Simulation summary

Compound; Space group; Case; Theory; Remark; Result
monoclinic ZrO2; P21/c, monoclinic; W_Zr center, charge +1, spin 1/2, about C1 symmetry, nucleus: Zr with 7 O at 2.05 to 2.27 Å, 3.44 Å from the atom with the most spin; r²SCAN on HSE06 geometries; "hardly checked against measurements for such a metal; the isotropic part is numerically unsure by about 3 MHz; the isotropic part lacks core polarization; in a test radical the isotropic part was over 25% off the all-electron value"; isotropic ⁹¹Zr hyperfine coupling a -15.2 MHz
a bilayer of MoSSe (Se-Mo-S from the bottom) on MoSSe (S-Mo-Se from the bottom) in AbA BcB stacking; -; under a vertical pressure of 1 GPa, sites lettered from the bottom, anions in capitals; HSE06 on r²SCAN+rVV10 geometries; not checked against measurements; computed band gap 1.79 eV